Calculated properties

[mBEEF] orthorhombic Ti3NbMn4 (Pmmm, #47) (remark: doubtful: it includes the strain energy of another functional's geometry): energy relative to the Fmmm ordering = 3.861 meV per atom